Within LDA on r2SCAN+rVV10 geometries, a free-standing (101)-oriented anatase TiO2 film (I41/amd, 5 cation layers thick) (pristine surface) (remark: not checked against measurements; these methods wrongly put other TiO2 phases below rutile) is found to have an energy relative to the bulk rutile (P42/mnm) phase of 155.5 meV per cation and an energy of the crystal that it was cut from relative to the bulk rutile (P42/mnm) phase of -35.8 meV per cation.